First-principles data

## barium aluminum oxide Ba2Al2O5 [P4/mmm, no. 123], at a pressure of 20 GPa
DFT-HSE06 results
V/N: 11.8 Å³/atom

## Na2PbGe2Te4 [C2/m, no. 12]
DFT-HSE06 results
calculated lowest direct band-gap energy E_dir: 1.213 eV